According to RPA@r2SCAN, wurtzite HgS (space group P63mc) has a formation energy of -0.23 eV/atom. Measurements on HgS (α (cinnabar), P3121) find a formation enthalpy of -0.302 eV/atom (298 K).